Calculated properties

crystal; space group; functional; formation enthalpy [eV per atom]
NaAsCO; R3m; r2SCAN; -0.47